Simulation summary

gas-phase reaction CH3CH2NH2 → C2H4 + NH3 by transition-state theory on r2SCAN-D4//PBE0-D3(BJ) with Lindemann falloff (remark: the same calculation in ωB97M-V missed its lab check on main-group rates) => log10 k (s⁻¹) at 300 °C in 100 Pa N2 -11.6
B in-diffusion at Al/Rh-terminated RhAl(110), 1.3 B nm⁻², initial state: lowest-energy site ≤ 2.15 Å deep, final state: lowest-energy site 2.15–4.3 Å deep by BEEF-vdW + harmonic transition-state theory on rescaled rev-vdW-DF2 geometries and vibrations (remark: not checked against measurements) => base-10 logarithm of the rate constant in s⁻¹ at 200 °C -10.4, base-10 logarithm of the rate constant in s⁻¹ at 300 °C -6.3, base-10 logarithm of the rate constant in s⁻¹ at 400 °C -3.4
amorphous-phase WO3, reaction W-O + H2S → W-SH + H-O of one molecule with one W-O bond, a single typical 1.81 Å bond between the attacked W (bound to 4 O) and the leaving O (bound to 2 W, bond angle 124°) by transition-state theory on r2SCAN+rVV10 (remark: not checked against measurements; a learned potential made the glass; its cells are open ones, with large voids; may be several orders of magnitude too high; the search is unsure in glasses with a metal; the attacked bond doesn't fully break; no tunnelling or back reaction) => log10(k/s⁻¹) at 25 °C, with the molecule already next to the bond -6.4, base-10 logarithm of the per-bond reaction rate in s⁻¹ under equilibrium with the gas phase (p = 1 bar, T = 25 °C) -7.1
inward diffusion of Cl at the Cu(100) surface, 1.7 Cl atoms/nm², from its most stable site on the surface to that 2.15 to 4.3 Å deep by RPBE + harmonic transition-state theory on rescaled rev-vdW-DF2 geometries and vibrations (remark: not checked against measurements; a lower route may have been missed; the saddle leads to a state with a displaced host atom) => base-10 logarithm of the rate constant in s⁻¹ at 200 °C -47.4, base-10 logarithm of the rate constant in s⁻¹ at 300 °C -37.1, base-10 logarithm of the rate constant in s⁻¹ at 400 °C -29.9
inward diffusion of O at the Si/Ti-terminated C54-TiSi2(131) surface, axes a < b < c, the most weakly bound atom of an adsorbed layer of 5.4 O atoms/nm² (4 per cell), with the others left on the surface, from its most stable site on the surface to that up to 2.15 Å deep by r2SCAN+rVV10 + harmonic transition-state theory on rescaled rev-vdW-DF2 geometries and vibrations (remark: not checked against measurements; a lower route may have been missed; the saddle leads to a state with another adatom moved) => base-10 logarithm of the rate constant in s⁻¹ at 200 °C -8.3, base-10 logarithm of the rate constant in s⁻¹ at 300 °C -4.6, base-10 logarithm of the rate constant in s⁻¹ at 400 °C -2.0
Cl ingress at the Si-terminated (011) face of IrSi, b < a < c, 1.3 Cl/nm², surface to ≤ 2.15 Å subsurface, most stable sites by rev-vdW-DF2 + harmonic transition-state theory (remark: not checked against measurements; a whole plane shifted sideways, so it may depend on the slab's size; the saddle leads to a state with a displaced host atom) => base-10 logarithm of the rate constant in s⁻¹ at 200 °C -60.0, base-10 logarithm of the rate constant in s⁻¹ at 300 °C -47.4, base-10 logarithm of the rate constant in s⁻¹ at 400 °C -38.6
inward diffusion of H on ferromagnetic Ni (111), H coverage 10.5 nm⁻² (5 atoms/cell), the most weakly held atom hopping from its lowest-energy site in the top 2.15 Å to its lowest-energy site 2.15–4.3 Å down, the rest remaining on the surface, no tunneling by rev-vdW-DF2 + harmonic transition-state theory (remark: not checked against measurements) => base-10 logarithm of the rate constant in s⁻¹ at 200 °C 7.0, base-10 logarithm of the rate constant in s⁻¹ at 300 °C 8.1, base-10 logarithm of the rate constant in s⁻¹ at 400 °C 8.8
out-diffusion of boron at the (110) face of rhodium, 1.6 B atoms/nm², from the most stable subsurface site within 2.15 Å of the surface to the most stable surface site by RPBE + harmonic transition-state theory on rescaled rev-vdW-DF2 geometries and vibrations (remark: not checked against measurements; a host atom moved far off its site) => base-10 logarithm of the rate constant in s⁻¹ at 200 °C 10.5, base-10 logarithm of the rate constant in s⁻¹ at 300 °C 10.9, base-10 logarithm of the rate constant in s⁻¹ at 400 °C 11.2
amorphous ZnSnO3, reaction Zn-O + NH3 → Zn-NH2 + H-O of one molecule with one Zn-O bond, at one 1.96 Å bond picked for a low product, with the attacked Zn bonded to 4 O, and the leaving O to 3 Zn and 1 Sn at angles of 98°, 109° and 148° to the bond by transition-state theory on r2SCAN+rVV10 (remark: not checked against measurements; a learned potential made the glass; other bonds change too; may be several orders of magnitude too high; the search is unsure in glasses with a metal; includes the molecule's move from another atom, where it may react more easily; the attacked bond doesn't fully break; no tunnelling or back reaction) => log10(k/s⁻¹) at 25 °C, with the molecule already next to the bond -4.5
outward diffusion of O at the Ir(100) surface, 1.7 O atoms/nm², from its most stable site up to 2.15 Å deep to that on the surface by r2SCAN+rVV10 + harmonic transition-state theory on rescaled rev-vdW-DF2 geometries and vibrations (remark: the same calculation in rev-vdW-DF2 missed its lab check; the real surface reconstructs, unlike this one) => base-10 logarithm of the rate constant in s⁻¹ at 200 °C 11.7, base-10 logarithm of the rate constant in s⁻¹ at 300 °C 11.9, base-10 logarithm of the rate constant in s⁻¹ at 400 °C 12.1
out-diffusion of oxygen at the (111) face of palladium, weakest-bound of 6 O adatoms per supercell (10.1 atoms/nm²), from its preferred site 2.15 to 4.3 Å below the surface to its preferred subsurface site in the top 2.15 Å, others still adsorbed by RPBE + harmonic transition-state theory on rescaled rev-vdW-DF2 geometries and vibrations (remark: not checked against measurements; the saddle leads to a state with another adatom moved) => base-10 logarithm of the rate constant in s⁻¹ at 200 °C 8.7, base-10 logarithm of the rate constant in s⁻¹ at 300 °C 9.5, base-10 logarithm of the rate constant in s⁻¹ at 400 °C 10.0
outward N diffusion at the Si-terminated (112) surface of tetragonal WSi2, N coverage 9.7 atoms/nm² (8 per cell), most weakly bound atom moving from its most stable subsurface site (depth ≤ 2.15 Å) to its most stable surface site, the rest staying adsorbed by BEEF-vdW + harmonic transition-state theory on rescaled rev-vdW-DF2 geometries and vibrations (remark: not checked against measurements; the layer reconstructs the surface, and other reconstructions may be lower; the highest saddle may be that of a move along the surface) => base-10 logarithm of the rate constant in s⁻¹ at 200 °C 3.3, base-10 logarithm of the rate constant in s⁻¹ at 300 °C 5.1, base-10 logarithm of the rate constant in s⁻¹ at 400 °C 6.3
amorphous-phase HfAl2O5, reaction Hf-O + NH3 → Hf-NH2 + H-O of one molecule with one Hf-O bond, one representative scissile bond (2 Å), attacked Hf centre bound to 7 O, leaving-group O bound to 1 Al and 2 Hf at 103° and 121° to the scissile bond by transition-state theory on r2SCAN+rVV10 (remark: not checked against measurements; a learned potential made the glass; other bonds change too; the search is unsure in glasses with a metal; the attacked bond doesn't fully break; no tunnelling or back reaction) => log10(k/s⁻¹) at 400 °C, with the molecule already next to the bond 0.8, base-10 logarithm of the per-bond reaction rate in s⁻¹ under equilibrium with the gas phase (p = 1 bar, T = 400 °C) -13.9, log10(k/s⁻¹) at 900 °C, with the molecule already next to the bond 6.0, base-10 logarithm of the per-bond reaction rate in s⁻¹ under equilibrium with the gas phase (p = 1 bar, T = 900 °C) -6.1
inward diffusion of Cl at the Al-terminated θ-CuAl2(001) surface, 1.4 Cl atoms/nm², from its most stable site up to 2.15 Å deep to that 2.15 to 5 Å deep by rev-vdW-DF2 + harmonic transition-state theory (remark: not checked against measurements) => base-10 logarithm of the rate constant in s⁻¹ at 200 °C 5.7, base-10 logarithm of the rate constant in s⁻¹ at 300 °C 6.9, base-10 logarithm of the rate constant in s⁻¹ at 400 °C 7.8
inward diffusion of O at the stepped Ru(10-15) surface, the most weakly bound atom of an adsorbed layer of 4.9 O atoms/nm² (5 per cell), with the others left on the surface, from its most stable site on the surface to that up to 2.15 Å deep by r2SCAN+rVV10 + harmonic transition-state theory on rescaled rev-vdW-DF2 geometries and vibrations (remark: not checked against measurements) => base-10 logarithm of the rate constant in s⁻¹ at 200 °C -10.8, base-10 logarithm of the rate constant in s⁻¹ at 300 °C -6.7, base-10 logarithm of the rate constant in s⁻¹ at 400 °C -3.7
out-diffusion of fluorine at the (111) face of molybdenum, F coverage 5.8 atoms/nm² (3 per cell), most weakly bound atom moving from its most stable subsurface site (depth ≤ 2.15 Å) to its most stable surface site, the rest staying adsorbed by BEEF-vdW + harmonic transition-state theory on rescaled rev-vdW-DF2 geometries and vibrations (remark: not checked against measurements; a lower route may have been missed) => base-10 logarithm of the rate constant in s⁻¹ at 200 °C 10.7, base-10 logarithm of the rate constant in s⁻¹ at 300 °C 11.1, base-10 logarithm of the rate constant in s⁻¹ at 400 °C 11.3
outdiffusion of boron at the NiSi2(111) surface with Si termination, 2.0 B atoms/nm², from the most stable subsurface site within 2.58 Å of the surface to the most stable surface site by BEEF-vdW + harmonic transition-state theory on rescaled rev-vdW-DF2 geometries and vibrations (remark: not checked against measurements; a host atom moved far off its site; metastable, as a structure with a displaced host atom lies lower; a lower route may have been missed; a lower minimum on the inner side makes the barrier from there higher; rough, as the saddle is mainly a motion of other atoms; the saddle leads to a state with a displaced host atom) => base-10 logarithm of the rate constant in s⁻¹ at 200 °C 9.8, base-10 logarithm of the rate constant in s⁻¹ at 300 °C 10.4, base-10 logarithm of the rate constant in s⁻¹ at 400 °C 10.8
outward diffusion of O at the Si/Ti-terminated TiSi(210) surface, axes b < c < a, 1.0 O atoms/nm², from its most stable site 2.15 to 4.3 Å deep to that up to 2.15 Å deep by r2SCAN+rVV10 + harmonic transition-state theory on rescaled rev-vdW-DF2 geometries and vibrations (remark: not checked against measurements) => base-10 logarithm of the rate constant in s⁻¹ at 200 °C 9.4, base-10 logarithm of the rate constant in s⁻¹ at 300 °C 10.0, base-10 logarithm of the rate constant in s⁻¹ at 400 °C 10.4
H ingress at the Si-terminated (110) face of Mo3Si, H coverage 10.3 nm⁻² (7 atoms/cell), the most weakly held atom hopping from its lowest-energy site in the top 2.15 Å to its lowest-energy site 2.15–4.3 Å down, the rest remaining on the surface, no tunneling by r2SCAN+rVV10 + harmonic transition-state theory on rescaled rev-vdW-DF2 geometries and vibrations (remark: not checked against measurements) => base-10 logarithm of the rate constant in s⁻¹ at 200 °C 4.4, base-10 logarithm of the rate constant in s⁻¹ at 300 °C 6.0, base-10 logarithm of the rate constant in s⁻¹ at 400 °C 7.1
B diffusion toward the bulk at the Mo/Si-terminated (110) face of MoSi2 in its tetragonal form, 1.9 B atoms per nm², from the lowest-energy adsorption site to the lowest-energy subsurface site at depth ≤ 2.15 Å by RPBE + harmonic transition-state theory on rescaled rev-vdW-DF2 geometries and vibrations (remark: not checked against measurements; the highest saddle may be that of a move along the surface; the saddle leads to a state with a displaced host atom) => base-10 logarithm of the rate constant in s⁻¹ at 200 °C 10.5, base-10 logarithm of the rate constant in s⁻¹ at 300 °C 10.9, base-10 logarithm of the rate constant in s⁻¹ at 400 °C 11.3
a-SiO2 (1 OH per 6 Si, Si36O75H6 supercell), reaction Si-O + HBr → Si-Br + H-O of one molecule with one Si-O bond, a single typical 1.61 Å bond between the attacked Si (bound to 4 O) and the leaving O (bound to 2 Si, bond angle 156°) by transition-state theory on r2SCAN+rVV10 (remark: not checked against measurements; the glass is a bond-switching model; may be several orders of magnitude too high; no tunnelling or back reaction) => log10(k/s⁻¹) at 25 °C, with the molecule already next to the bond -23.2, base-10 logarithm of the per-bond reaction rate in s⁻¹ under equilibrium with the gas phase (p = 1 bar, T = 25 °C) -29.6
out-diffusion of nitrogen at the (111) face of platinum, N coverage 10.6 atoms/nm² (5 per cell), most weakly bound atom moving from its most stable subsurface site (depth ≤ 2.15 Å) to its most stable surface site, the rest staying adsorbed by RPBE + harmonic transition-state theory on rescaled rev-vdW-DF2 geometries and vibrations (remark: not checked against measurements) => base-10 logarithm of the rate constant in s⁻¹ at 200 °C -0.3, base-10 logarithm of the rate constant in s⁻¹ at 300 °C 2.0, base-10 logarithm of the rate constant in s⁻¹ at 400 °C 3.7
N in-diffusion at Al/Ni-terminated NiAl(110), adsorbed nitrogen at 5.7 atoms per nm² (4 per cell), only the most loosely bound atom leaving the adlayer, from its most favorable surface site to its most favorable site at most 2.15 Å below the surface by r2SCAN+rVV10 + harmonic transition-state theory on rescaled rev-vdW-DF2 geometries and vibrations (remark: not checked against measurements) => base-10 logarithm of the rate constant in s⁻¹ at 200 °C -1.9, base-10 logarithm of the rate constant in s⁻¹ at 300 °C 0.7, base-10 logarithm of the rate constant in s⁻¹ at 400 °C 2.6
amorphous-phase Hf2Si2O5N2, reaction Si-O + NH3 → Si-NH2 + H-O of one molecule with one Si-O bond, reacting bond Si–O, d = 1.61 Å, one site picked for a low TS, attacked Si: 3 O, 1 N neighbours, leaving O: 1 Si, 1 Hf neighbours at 166° to the bond by transition-state theory on r2SCAN+rVV10 (remark: not checked against measurements; a learned potential made the glass; other bonds change too; may be several orders of magnitude too high; the search is unsure in glasses with a metal; the highest of 2 saddles; includes the molecule's move from another atom, where it may react more easily; the attacked bond doesn't fully break; a higher saddle may lie on the way; no tunnelling or back reaction) => log10(k/s⁻¹) at 25 °C, with the molecule already next to the bond -6.8
out-diffusion of phosphorus at the (110) face of niobium, 1.6 P/nm², subsurface (2.15–4.3 Å) → surface, most stable sites by RPBE + harmonic transition-state theory on rescaled rev-vdW-DF2 geometries and vibrations (remark: not checked against measurements) => base-10 logarithm of the rate constant in s⁻¹ at 200 °C -2.2, base-10 logarithm of the rate constant in s⁻¹ at 300 °C 0.5, base-10 logarithm of the rate constant in s⁻¹ at 400 °C 2.3
amorphous-phase Na2Si2O5, reaction Na-O + H2 → Na-H + H-O of one molecule with one Na-O bond, at one typical 2.23 Å bond of the attacked NaO5 unit, leaving-group O attached to 1 Si and 3 Na, its other bonds at 97°, 97° and 134° to this one by transition-state theory on r2SCAN+rVV10 (remark: not checked against measurements; a learned potential made the glass; other bonds change too; the search is unsure in glasses with a metal; the attacked bond doesn't fully break; no tunnelling or back reaction) => log10(k/s⁻¹) at 400 °C, with the molecule already next to the bond -2.3, base-10 logarithm of the per-bond reaction rate in s⁻¹ under equilibrium with the gas phase (p = 1 bar, T = 400 °C) -7.4, log10(k/s⁻¹) at 900 °C, with the molecule already next to the bond 3.9, base-10 logarithm of the per-bond reaction rate in s⁻¹ under equilibrium with the gas phase (p = 1 bar, T = 900 °C) -1.3
N in-diffusion at Si/Ti-terminated Ti5Si3(0001), 2.1 N atoms per nm², from the lowest-energy adsorption site to the lowest-energy subsurface site at depth ≤ 2.15 Å by r2SCAN+rVV10 + harmonic transition-state theory on rescaled rev-vdW-DF2 geometries and vibrations (remark: not checked against measurements; the slab may have a lower magnetic state) => base-10 logarithm of the rate constant in s⁻¹ at 200 °C 7.0, base-10 logarithm of the rate constant in s⁻¹ at 300 °C 8.1, base-10 logarithm of the rate constant in s⁻¹ at 400 °C 8.8
the gas-phase reaction Al(CH3)Cl2 → AlCl + CH3Cl by transition-state theory on CCSD(T)//PBE0-D3(BJ) with Lindemann falloff (remark: the same calculation in ωB97M-V missed its lab check on main-group rates) => log10 k (s⁻¹) at 300 °C in 100 Pa N2 -26.2
out-diffusion of nitrogen at the (100) face of tungsten, 1.2 N atoms/nm², from the most stable subsurface site within 2.15 Å of the surface to the most stable surface site by rev-vdW-DF2 + harmonic transition-state theory (remark: this method missed its lab check) => base-10 logarithm of the rate constant in s⁻¹ at 200 °C -9.1, base-10 logarithm of the rate constant in s⁻¹ at 300 °C -5.2, base-10 logarithm of the rate constant in s⁻¹ at 400 °C -2.5
N ingress at the Al-terminated (110) face of Al3Ta, 1.4 N nm⁻², initial state: lowest-energy site ≤ 2.15 Å deep, final state: lowest-energy site 2.15–5 Å deep by r2SCAN+rVV10 + harmonic transition-state theory on rescaled rev-vdW-DF2 geometries and vibrations (remark: not checked against measurements) => base-10 logarithm of the rate constant in s⁻¹ at 200 °C -1.3, base-10 logarithm of the rate constant in s⁻¹ at 300 °C 1.1, base-10 logarithm of the rate constant in s⁻¹ at 400 °C 2.9
F out-diffusion at the N-terminated ε-TaN(10-11) surface, 1.2 × 10¹⁴ F atoms/cm², migration from the most favorable site 2.15–4.3 Å deep to the most favorable one no deeper than 2.15 Å by BEEF-vdW + harmonic transition-state theory on rescaled rev-vdW-DF2 geometries and vibrations (remark: not checked against measurements; the saddle leads to a state with a displaced host atom) => base-10 logarithm of the rate constant in s⁻¹ at 200 °C -11.4, base-10 logarithm of the rate constant in s⁻¹ at 300 °C -7.1, base-10 logarithm of the rate constant in s⁻¹ at 400 °C -4.1
outward diffusion of O at the Ni-terminated δ-Ni2Si(100) surface, cell convention b < a < c, O, 1.9 nm⁻², most stable site with depth d ≤ 2.15 Å → most stable site on the surface by r2SCAN+rVV10 + harmonic transition-state theory on rescaled rev-vdW-DF2 geometries and vibrations (remark: not checked against measurements; a whole plane shifted sideways, so it may depend on the slab's size) => base-10 logarithm of the rate constant in s⁻¹ at 200 °C 10.5, base-10 logarithm of the rate constant in s⁻¹ at 300 °C 10.9, base-10 logarithm of the rate constant in s⁻¹ at 400 °C 11.3